Simulation summary

Crystal & Symmetry & System & Theory & Remark & Result \\
\hline
Sc$_{6}$Au$_{5}$Ag & - & (010) film, thickness ≈ 7 Å, indexed as {110} in the underlying cubic cell & mBEEF & - & DOS within ~0.2 eV of E$_{F}$ 0.935 states/eV per atom \\
Zr4InC2S & P-6m2 & neutral C interstitial, 32-atom cell & r2SCAN & - & largest displacement magnitude among host-lattice atoms 0.199 Å \\
Zr2MoGe6 & C222 & (001) surface, 13.7 Å film & r2SCAN+SOC & doubtful & DOS within ~0.2 eV of E$_{F}$ 0.439 states/eV per atom \\
ScZrRu2 & Fm-3m & neutral Ru-on-Zr antisite, 32-atom cell, from the pure elements & OFR2 & doubtful: it includes the strain energy of another functional's geometry & formation enthalpy 2.62 eV \\
Ru2CuAl3 & P4/nmm & neutral B interstitial, 24-atom cell & PBEsol & - & DOS within ~0.4 eV of E$_{F}$ 0.362 states/eV per atom \\
La$_{2}$Cu$_{2}$SO$_{3}$ & R$\bar{3}$m, No. 166 & - & HSE06 & - & median energy of optical excitations 7.303 eV \\
Pd$_{5}$Ni(101) surface & P4/mmm, No. 123 & t$_{film}$ = 10.6 Å & PBEsol & - & net magnetic moment μ 0.39 μB/atom \\
MgCo$_{2}$B$_{2}$(100) surface & I4/mmm, No. 139 & t$_{film}$ = 5.1 Å & LDA & - & DOS within ~0.2 eV of E$_{F}$ 0.498 states/eV per atom \\